{"formula": "Mg3HgTe4", "sg": "P-43m", "xc": "PBEsol", "remark": "doubtful", "average κ_L at room temperature [W/(m·K)]": 2.066, "direction-averaged lattice contribution to the thermal conductivity at room temperature with every element isotopically pure [W/(m·K)]": 2.092}
{"formula": "spinel MgIn2O4", "sg": "Fd-3m, cubic", "xc": "PET-MAD-S 1.6 (machine-learned potential)", "average κ_L at room temperature [W/(m·K)]": 24.60, "direction-averaged lattice contribution to the thermal conductivity at room temperature with every element isotopically pure [W/(m·K)]": 24.70}
{"formula": "rhombohedral Ga5Al3As8", "sg": "R3m, rhombohedral", "xc": "PET-OMAD-S (machine-learned potential)", "average κ_L at room temperature [W/(m·K)]": 24.41, "lattice thermal conductivity perpendicular to the c axis at room temperature [W/(m·K)]": 27.84, "lattice thermal conductivity in the c direction at room temperature [W/(m·K)]": 17.56, "direction-averaged lattice contribution to the thermal conductivity at room temperature with every element isotopically pure [W/(m·K)]": 24.66}
{"formula": "trigonal SrNbSbO6", "sg": "P312, trigonal", "xc": "PET-OMat-S+D3(BJ) (machine-learned potential)", "average κ_L at room temperature [W/(m·K)]": 4.520, "lattice thermal conductivity perpendicular to the c axis at room temperature [W/(m·K)]": 5.049, "lattice thermal conductivity in the c direction at room temperature [W/(m·K)]": 3.462, "direction-averaged lattice contribution to the thermal conductivity at room temperature with every element isotopically pure [W/(m·K)]": 4.528}
{"formula": "hexagonal GeSi3", "sg": "P-6m2, hexagonal", "xc": "PET-MAD-S 1.6 (machine-learned potential)", "average κ_L at room temperature [W/(m·K)]": 78.20, "lattice thermal conductivity perpendicular to the c axis at room temperature [W/(m·K)]": 90.13, "lattice thermal conductivity in the c direction at room temperature [W/(m·K)]": 54.32, "direction-averaged lattice contribution to the thermal conductivity at room temperature with every element isotopically pure [W/(m·K)]": 90.02, "measured": "Si0.75Ge0.25 (alloy, amorphous): thermal conductivity = 0.76 W/(m K) (298 K, cross-plane, sputtered film), thermal conductivity = 0.76 W/(m K) (298 K, sputtered film, out-of-plane)"}
{"formula": "cubic ZnTe", "sg": "F-43m, cubic", "case": "under +0.75% shear between [110] and [001]", "xc": "r2SCAN", "average κ_L at room temperature [W/(m·K)]": 20.17, "direction-averaged lattice contribution to the thermal conductivity at room temperature with every element isotopically pure [W/(m·K)]": 21.13, "measured": "unstrained ZnTe (cubic, F-43m): thermal conductivity = 0.18 W/(cm K) (300 K)"}
{"formula": "tetragonal Mg2TeS", "sg": "P-4m2, tetragonal", "xc": "PET-MAD-S 1.6 (machine-learned potential)", "average κ_L at room temperature [W/(m·K)]": 17.08, "lattice thermal conductivity perpendicular to the c axis at room temperature [W/(m·K)]": 18.91, "lattice thermal conductivity in the c direction at room temperature [W/(m·K)]": 13.43, "direction-averaged lattice contribution to the thermal conductivity at room temperature with every element isotopically pure [W/(m·K)]": 18.35}
{"formula": "orthorhombic SnGe3", "sg": "Cmcm, orthorhombic", "xc": "PET-MAD-S 1.6 (machine-learned potential)", "remark": "metallic, and in good metals electrons carry most of the heat; the lattice part leaves out scattering by electrons, so may be too high", "average κ_L at room temperature [W/(m·K)]": 23.44, "direction-averaged lattice contribution to the thermal conductivity at room temperature with every element isotopically pure [W/(m·K)]": 25.31}